Simulation summary

At the DFT (r2SCAN) level, anatase TiO₂ (I41/amd) containing 1.8×10²¹ cm⁻³ substitutional Zr on Ti sites (6.25% site fraction) (periodically doped with neutral impurities, r2SCAN cell parameters from before doping, excluding SOC) (remark: not checked against measurements) shows a theoretical band gap of the undoped host of 2.548 eV and a theoretical gap between the doped cell's filled and empty bands (at the sampled k-points) of 2.577 eV. According to r2SCAN+rVV10, the band of the O-H stretch of OH bonded to Si (one mode per cell) at the reacting site before the step O-SiMe3* + InMe3 → O-InMe2* + SiMe4 (earlier: SiMe3(NMe2) binds at O-H and loses NMe2 as HNMe2) on α-cristobalite SiO₂(101) surface with 4.9 single silanol groups per nm² (lateral cell size 1.6 nm²) has a mean length of the stretching bonds of 0.963 Å and a Cartesian force constant between the bond's two atoms (along the bond) of 48.9 eV/Å². According to rev-vdW-DF2, Sc(N(CH3)2) adsorbed on Sc/Si-terminated ScSi(010) (axes c < a < b) has a shortest bond from adsorbate Sc to surface Si of 2.60 Å, a shortest bond from adsorbate Sc to surface Sc of 3.19 Å, a shortest bond from adsorbate N to surface Sc of 2.28 Å, a Sc-N bond length within the adsorbate of 2.15 Å and a C-N bond length within the adsorbate of 1.47 Å. At the binary-encounter-Bethe (BEB) theory on G0W0 levels//ωB97X-D3(BJ) level, gaseous BBr3(SMe2) (name: tribromo(dimethyl sulfide)boron) (remark: not checked against measurements) shows a total electron-impact ionization cross section at 70 eV of 25.2 Å², a total electron-impact ionization cross section at 100 eV of 23.7 Å², a total electron-impact ionization cross section at 200 eV of 17.8 Å², a total electron-impact ionization cross section at 500 eV of 9.99 Å² and a total electron-impact ionization cross section at 1000 eV of 5.95 Å².